Simulation summary

Q: What does PBEsol give for ordered Sc0.5Al0.5N (P3m1) (at 5 GPa) (remark: without LO-TO splitting)?
A: The highest zone-center phonon frequency is 675 cm⁻¹.

Task: estimate the r2SCAN+SOC result for Ag3VS3Se (R3m).
Answer: formation energy -0.47 eV per atom

Q: What does PBEsol give for TiSi5C6 (P3m1)?
A: The volume is 10.8 Å³ per atom.

Task: estimate the r2SCAN+D3(BJ) result for Hg3ZnS2Te2 (Pmm2) (+2.4% biaxial strain in the (001) plane, other dimensions held).
Answer: energy relative to the unstrained cell 11.01 meV/atom and mean in-plane stress, positive in tension 2.468 GPa

Task: estimate the PBEsol result for beta-molybdenum monoboride (+3.6% biaxial strain in the (100) plane, other dimensions held).
Answer: lowest optical phonon at the zone centre (negative if imaginary) 179.3 cm⁻¹

Task: estimate the LDA result for CsK2YNb2O8 (P-3m1) (remark: doubtful: it includes the strain energy of another functional's geometry).
Answer: energy of mixing from K3YNb2O8 and Cs3YNb2O8 in the P-3m1 structure -13.94 meV/atom

Q: What does PBEsol give for MgBeZn2Te4 (R3m) (-1.6% biaxial strain in the (10-10) plane)?
A: The lowest optical phonon at the zone centre (negative if imaginary) is 29.28 cm⁻¹.

Q: What does MACE-MPA-0 (machine-learned potential) give for HfTa3C2As2 (P3m1) (remark: without LO-TO splitting)?
A: The highest zone-center phonon frequency is 536 cm⁻¹.

Q: What does r2SCAN give for TaNbWMo (F-43m)?
A: The resistivity at 300 K is 4.9 μΩ cm.

Task: estimate the r2SCAN+rVV10 result for Si2S3 (R-3m) (on the lattice of Ge2S3).
Answer: lowest optical phonon at the zone centre (negative if imaginary) 108.3 cm⁻¹

Q: What does PET-OMat-S (machine-learned potential) give for Mo3RhPt2 (P4/mmm)?
A: The lowest optical phonon at the zone centre (negative if imaginary) is 79.47 cm⁻¹.

Q: What does LDA give for Na2ZnSiS2Se2 (Fmm2) (+1.2% biaxial strain in the (010) plane)?
A: The volume is 23.5 Å³ per atom.

Q: What does r2SCAN give for Sr2SeTe (R-3m)?
A: The static dielectric constant is 10.6.

Q: What does HSE06 give for MgCdZn2Se2S2 (C2) (-2.25% biaxial strain in the (001) plane)?
A: The lowest optical phonon at the zone centre (negative if imaginary) is 67.51 cm⁻¹.

Q: What does LDA give for Ga4PAs2Sb (P-4m2)?
A: The bulk modulus is 74 GPa.

Task: estimate the PBEsol result for Ta5Fe (P4/mmm) (+2.4% biaxial strain in the (100) plane, other dimensions held).
Answer: density of states within about 0.2 eV of the Fermi level 0.876 states/eV per atom, spin polarisation near the Fermi level 5.98 %, largest spin moment on one atom 0.972 μB, energy relative to the unstrained cell 26.39 meV/atom and mean in-plane stress, positive in tension 10.09 GPa

Task: estimate the PBEsol result for Al4PAsSb2 (R3m) (+3.6% shear strain between [1-100] and [11-20]).
Answer: energy relative to the unstrained cell 3.782 meV/atom and shear stress 1.333 GPa

Task: estimate the PET-MAD-S 1.6 (machine-learned potential) result for TlIn4Br5 (Immm).
Answer: formation energy -0.86 eV per atom

Task: estimate the MS0 result for Cu2HgZrSe2Te2 (Fmm2) (-1% biaxial strain in the (100) plane).
Answer: volume 26.6 Å³ per atom

Task: estimate the PBEsol result for ordered AlAs0.6Sb0.4 (Imm2) (+3% biaxial strain in the (001) plane).
Answer: theoretical smallest direct gap 0.730 eV

Q: What does PBEsol give for rutile MoO2 (P42/mnm)?
A: The density of states within about 0.2 eV of the Fermi level is 0.545 states/eV per atom, the spin polarisation near the Fermi level is 36.40 % and the largest spin moment on one atom is 1.198 μB.

Q: What does HSE06 give for NiAsTe (Pmn21)?
A: The elastic Debye temperature is 306.2 K.

Task: estimate the PBEsol result for Mg6SiO8 (Fm-3m).
Answer: elastic constant C44 125.6 GPa, Poisson's ratio (Hill average) 0.200, longitudinal speed of sound in a polycrystal 9.282 km/s, transverse speed of sound in a polycrystal 5.683 km/s and elastic Debye temperature 878.1 K

Task: estimate the PBEsol result for Ca2RuIrGaSi (Pmm2).
Answer: volume 20.2 Å³ per atom

Task: estimate the SevenNet-0+D3(BJ) (machine-learned potential) result for Sc2TaNbO8 (P-1).
Answer: volume 12.1 Å³ per atom

Q: What does SevenNet-0 (machine-learned potential) give for BeCdZn2Te4 (R3m)?
A: The volume is 29.3 Å³ per atom.

Q: What does PBEsol give for Fe4Al3Ge (P4/mmm)?
A: The elastic constant C13 is 141.4 GPa, the elastic constant C33 is 307.2 GPa, the elastic constant C44 is 141.4 GPa, the largest spin moment on one atom is 0.664 μB, the Poisson's ratio (Hill average) is 0.258 and the longitudinal speed of sound in a polycrystal is 7.175 km/s.

Task: estimate the rVV10 result for VWSe3Te (P3m1) (on the lattice of NbWSe3Te).
Answer: net magnetic moment 0.15 μB per atom

Task: estimate the PBEsol result for ordered K0.5Na0.5C (Pmmn).
Answer: static dielectric constant 7.3

Q: What does PBEsol give for Ba2SrY4O9 (R3)?
A: The shear modulus (Hill average) is 47.75 GPa, the Young's modulus (Hill average) is 125.6 GPa, the elastic constant C11 is 192.0 GPa, the elastic constant C12 is 93.87 GPa, the elastic constant C13 is 60.40 GPa and the elastic constant C33 is 207.7 GPa.

Q: What does TPSS give for Pt3Cu (P4/mmm)?
A: The formation energy is -0.07 eV per atom.

Task: estimate the PBEsol result for MgGa2SnAs4 (I-42m).
Answer: elastic constant C13 45.82 GPa, elastic constant C33 89.98 GPa, elastic constant C44 37.41 GPa, Poisson's ratio (Hill average) 0.288, longitudinal speed of sound in a polycrystal 4.500 km/s and transverse speed of sound in a polycrystal 2.455 km/s